Task: estimate the r²SCAN+U result for monoclinic Cu₄Fe₂O₅ [Pc].
Answer: magnetization allowing for noncollinear spins 0.00 T and m_net per magnetic atom (spins free to rotate) 0.00 Bohr magnetons

Q: What does r²SCAN give for trigonal La₅GdTh₈Pu [P3m1]?
A: The formation energy is 0.02 eV atom⁻¹.

Q: What does PBEsol+DMFT at 600 K with a fixed double counting, paramagnetic give for trigonal CoPd₅In₉ [P31m] (double counting: fixed, kelvin: 600)?
A: The Eg (DMFT, paramagnetic) is 0.0 eV, the DMFT mass enhancement is 1.20, the Sommerfeld coefficient γ per formula unit from DMFT is 12.0 mJ/(mol K²), the maximum persistent local moment μ_loc (one Cartesian component, paramagnetic DMFT) is 0.30 Bohr magnetons and the largest single-axis instantaneous local moment from dynamical mean-field theory is 1.46 Bohr magnetons.

Q: What does r²SCAN give for CrAl3 [I4/mmm]?
A: The maximum on-site magnetic moment is 2.74 Bohr magnetons, the magnetization is 0.00 T, the magnitude of the spin polarization at the Fermi level is 0.00 % and the magnetic energy difference ΔE = E_other − EFM (lowest-energy other order) is -198.4 meV per magnetic atom.